Calculated properties

crystal, space group, functional, volume [Å³ per atom]
monoclinic MgAgInS₃, "Cm, no. 8", PET-OMat-S (machine-learned potential), 24.5
tetragonal MgAg₂Cu, "I4/mmm, no. 139", EAM (force field), 17.0
tetragonal Ag₇Cu₃, "P4mm, no. 99", EAM (force field), 15.8
monoclinic HfZr₂TiS₈, "P2, no. 3", HSE06+D3, 22.2
orthorhombic Pd₄Te, "Fdd2, no. 43", PBEsol, 16.0
trigonal BiSF, "P3m1, no. 156", PET-MAD-S 1.6+D3(BJ) (machine-learned potential), 20.4
Zn2ZrSn3O10, Cm, rigid-ion Morse (force field), 13.1
orthorhombic TiRu₄SiGe₂, "Pmmm, no. 47", r2SCAN, 13.5
tetragonal ScAuAg, "P4/mmm, no. 123", r2SCAN, 18.4
orthorhombic Ir₄SnPb₃, "Imm2, no. 44", PBEsol, 20.2
Ge4TeSe3, Pm-3m, LDA, 22.6
monoclinic Be₂Mg₄Te₃Se₂S, "Cm, no. 8", HSE06, 25.6
hexagonal HfO, "P-62m, no. 189", r2SCAN, 12.4
orthorhombic FeMn₂Co₃Pt₄, "Amm2, no. 38", r2SCAN, 13.7
tetragonal MoW₅Si₂, "P-4m2, no. 115", r2SCAN-L, 15.0
orthorhombic LaInPo₂, "Amm2, no. 38", PBEsol, 32.1